DFT results

## cubic DyTl3 (space group Pm-3m)
r²SCAN results
interband ε2 (0.5 eV): 141
interband ε2 (0.75 eV): 52
interband ε2 (1 eV): 41
interband ε2 (1.25 eV): 35
interband ε2 (1.5 eV): 27
interband ε2 (2 eV): 17

## tetragonal La5Ir2Sb (space group I4/mcm)
r²SCAN results
field gradient Vzz (Sb): -1.17 ×10²¹ V/m²
field gradient's asymmetry (Sb): 0.00
quadrupole coupling size (Sb): 15.3 MHz
highest NQR line (Sb): 4.60 MHz

## Li2PaI8 (space group C2/m)
r2SCAN+rVV10 results
volume: 42 Å³/atom

## monoclinic ScV2O6 (space group Cm)
r2SCAN+U results
magnetic moment: 0.1 μB/atom

## ScRh2Si (space group I4/mmm)
r²SCAN results
colour CIELAB (L*): 72
colour CIELAB (a*): 1
colour CIELAB (b*): 0.00
colour CIELAB (C*): 1

## LaRhPN (space group P4/nmm)
r²SCAN results
unscreened plasma energy of free electrons: 2.71 eV
least unscreened plasma energy over polarisations: 2.39 eV
lowest plasmon: 15.75 eV
sunlight absorbed by an opaque piece: 62 %
daylight through a 10 nm film: 53 %
width of hyperbolic range: 0.00 eV

## orthorhombic KCu2TaSe4 (space group Ama2)
r2SCAN+rVV10 results
mean Bader charge (K): 0.86 e
mean Bader charge (Cu): 0.33 e
mean Bader charge (Ta): 1.71 e
mean Bader charge (Se): -0.81 e

## V6AlP (space group Pm-3)
r²SCAN results
mean spins with what they induce (V): 0.21 μB